DFT results

Compound  Space group  Case  Method  Result
TbIrSi3  I4mm  Ni replacing Ir, 1/5 substitution  MACE-MPA-0 (machine-learned potential)  substitution energy E_sub 0.72 eV
ZnIr2Te4  I4_1/amd  Ga replacing Zn, 1/4 substitution  GGA-PBEsol  substitution energy E_sub 0.43 eV
HfCrAl4(001)  Pmma  slab thickness = 6.6 Å  r²SCAN  E_surf 1.07 J/m^2
HfCrSi  Pnma  (001) surface, 11.7 Å film  vdW-DF2  WF 4.48 eV